Within r²SCAN, the orthorhombic CaLa2SiO6 (110) surface (Cmc2_1) is found to have an ionization potential of 4.89 eV.